| Crystal | Symmetry | Case | Theory | Remark | Result |
|---|---|---|---|---|---|
| C3 Ge3 Pb1 Si5 | P3m1 | - | r2SCAN | - | electronic DOS in a window of about ±0.4 eV centered on the Fermi energy 0.090 states/eV per atom |
| As8 B5 Sb3 | Pm | - | PBE | doubtful: the average over energy may be far from the value at the Fermi level itself, and can even change the other way | electronic DOS in a window of about ±0.4 eV centered on the Fermi energy 0.180 states/eV per atom |
| C7 Si5 | Cm | biaxial ε_∥ = -1%, (010) plane | GFN1-xTB (tight binding) | - | electronic DOS in a window of about ±0.4 eV centered on the Fermi energy 0.116 states/eV per atom |
| CaZrIr6Si4 | P6/mmm | - | PBE | - | electronic DOS in a window of about ±0.4 eV centered on the Fermi energy 0.356 states/eV per atom |
| NbW₂MoSe₈ (niobium tungsten molybdenum selenide) | Imm2 | biaxial ε_∥ = +1.5%, (010) plane | PBE+D3(BJ) | doubtful | electronic DOS in a window of about ±0.4 eV centered on the Fermi energy 0.273 states/eV per atom |
| RhCo₃Ni₄Al₈ intermetallic | P4/mmm | shear strain of +2.25% between the [110] and [001] directions | PBE | - | electronic DOS in a window of about ±0.4 eV centered on the Fermi energy 0.506 states/eV per atom |
| Co6ZrNiGe5 | P-6m2 | - | PBEsol | doubtful | electronic DOS in a window of about ±0.4 eV centered on the Fermi energy 1.017 states/eV per atom; spin polarization near the Fermi level -11.59 % |
| MgCdC₁₂ (magnesium cadmium carbide) | P6/mmm | - | PBEsol | doubtful | electronic DOS in a window of about ±0.4 eV centered on the Fermi energy 0.142 states/eV per atom |
| Hf3 Se6 Te4 V2 | P3m1 | - | vdW-DF | - | electronic DOS in a window of about ±0.4 eV centered on the Fermi energy 0.417 states/eV per atom; spin polarization near the Fermi level 51.40 %; largest local magnetic moment (spin contribution) 1.506 μ_B |
| Hf₃NbS₈ (hafnium niobium sulfide) | Pm3̄m | P = 4.5 GPa | PBE | doubtful: the average over energy may be far from the value at the Fermi level itself, and can even change the other way | electronic DOS in a window of about ±0.4 eV centered on the Fermi energy 0.462 states/eV per atom |
| C1 Ge1 Si2 | P3m1 | biaxial ε_∥ = +1%, (0001) plane | GFN1-xTB (tight binding) | - | electronic DOS in a window of about ±0.4 eV centered on the Fermi energy 0.093 states/eV per atom; E(ε) − E(0) 1.942 meV atom⁻¹; average in-plane stress (tensile positive) 1.927 GPa |
| dimolybdenum carbide | Fd3̄m | - | PBEsol | - | electronic DOS in a window of about ±0.4 eV centered on the Fermi energy 0.560 states/eV per atom |
| PdSe2 | Pbca | - | TPSS | - | electronic DOS in a window of about ±0.4 eV centered on the Fermi energy 0.575 states/eV per atom |
| AuCu₉Ga₂ intermetallic | P3m1 | - | PBEsol | - | electronic DOS in a window of about ±0.4 eV centered on the Fermi energy 0.309 states/eV per atom |
| Au₂AgInSn₄ intermetallic | Pmn2₁ | P = 0.5 GPa | PBE | - | electronic DOS in a window of about ±0.4 eV centered on the Fermi energy 0.436 states/eV per atom |
| C1 N2 Ta3 | C2/m | +1% uniaxial strain parallel to [100] | PBEsol | - | electronic DOS in a window of about ±0.4 eV centered on the Fermi energy 0.368 states/eV per atom; E(ε) − E(0) 1.073 meV atom⁻¹; uniaxial stress σ (positive in tension) 3.534 GPa |
| jacutingaite Pt₂HgSe₃ | - | - | PBE | - | electronic DOS in a window of about ±0.4 eV centered on the Fermi energy 0.154 states/eV per atom |
| Ge7 Si1 Sn4 | P3m1 | - | r²SCAN+rVV10 | - | electronic DOS in a window of about ±0.4 eV centered on the Fermi energy 0.106 states/eV per atom |
| iron indium sulfide | Fd3̄m | ferromagnetic | PBE | - | electronic DOS in a window of about ±0.4 eV centered on the Fermi energy 0.364 states/eV per atom; spin polarization near the Fermi level -92.83 %; largest local magnetic moment (spin contribution) 3.186 μ_B |
| Pt₂NiAg₂Cu₇ intermetallic | Pmm2 | (001) biaxial strain, ε_∥ = +2%, ε_⊥ = 0 | LDA | - | electronic DOS in a window of about ±0.4 eV centered on the Fermi energy 0.474 states/eV per atom; average in-plane stress (tensile positive) 7.446 GPa |
| Ti₂Ta₃Nb₃C₄ (titanium tantalum niobium carbide) | P3m1 | -1.5% uniaxial strain parallel to [0001] | SCAN | doubtful | electronic DOS in a window of about ±0.4 eV centered on the Fermi energy 0.515 states/eV per atom |
| HfTiV₂O₈ (hafnium titanium vanadium oxide) | C222 | biaxial ε_∥ = -0.5%, (010) plane | PBE | - | electronic DOS in a window of about ±0.4 eV centered on the Fermi energy 0.417 states/eV per atom; spin polarization near the Fermi level 94.49 %; largest local magnetic moment (spin contribution) 0.987 μ_B |
| Bi1 Ga1 Ge3 Te6 | R3m | (0001) biaxial strain, ε_∥ = +2.4%, ε_⊥ = 0 | vdW-DF-cx | doubtful: the average over energy may be far from the value at the Fermi level itself, and can even change the other way | electronic DOS in a window of about ±0.4 eV centered on the Fermi energy 0.372 states/eV per atom |
| C8 Mo1 Si7 | R3m | -0.5% uniaxial strain parallel to [0001] | GFN1-xTB (tight binding) | - | electronic DOS in a window of about ±0.4 eV centered on the Fermi energy 0.124 states/eV per atom |